Calculations on a (101)-oriented surface of tetragonal Li3Zn4SbS8 (P-4) with r²SCAN yield a surface formation energy of 0.45 J/m².
Calculations on trigonal SrSnTe2 (P-3m1) with r²SCAN yield a density ρ of 5.45 g/cm³, a ΔE vs. competing phases of 30 meV/atom and an E_coh per atom of 3.52 eV per atom.
Calculations on monoclinic Y11ScCo35GaB24 (Cm) with r²SCAN (remark: the magnetic order is undecided) yield a maximum local magnetic moment of 0.71 μB, a saturation magnetization of 0.05 T and a magnitude of the spin polarisation P at the Fermi energy of 1 %.
With r²SCAN, we obtain for SiB6 (R-3m) a density ρ of 2.38 g/cm³, a ΔE vs. competing phases of 72 meV/atom, an E_coh per atom of 5.93 eV per atom and a N(EF) of 0.22 per eV per atom. Experimentally, SiB6 (Pnnm) has a density of 2.43 g/cm³ (ceramic, sintered).
Calculations on Br on Se's site in Hg2CdZnSe4 (I-4) with the study of a defect (r2SCAN+rVV10, against HSE06's band edges) yield a defect formation energy E_f (EF at midgap, most favorable chemical potentials) of -0.06 eV.
With HSE, we obtain for orthorhombic K2ZnS2 (Ibam) a total magnetic moment per atom of 0.00 Bohr magnetons per atom.
With r2SCAN+rVV10, we obtain for tetragonal Cs2Rb3Na2Ag8V5O20 (I-42m) a density ρ of 5.25 g/cm³, a ΔE vs. competing phases of 28 meV/atom and an E_coh per atom of 4.61 eV per atom.
Calculations on the (001) surface of NiCu4Ge (P21/m) with r²SCAN (remark: on (001), next to Cu and Ni) yield a r2SCAN dissociative adsorption energy of H2 (adjacent fragments) of -0.76 eV.
With r²SCAN, we obtain for W2AlB2 (P4/mbm) an incompressibility of 304 GPa.
With r²SCAN, we obtain for triclinic CrZr15O7N17 (P1) (remark: the magnetic order is undecided) a maximum local magnetic moment of 0.89 μB, a saturation magnetization of 0.02 T and an energy advantage of parallel spin alignment over the best alternative arrangement of 0.0 meV per magnetic atom.
With r²SCAN, we obtain for tetragonal ScGa3 (I4/mmm) a heat of formation of -0.48 eV per atom.
With r2SCAN+rVV10, we obtain for tetragonal Na6Zn3Si3Se8S4 (I-42m) a total magnetic moment per atom of 0.00 Bohr magnetons per atom.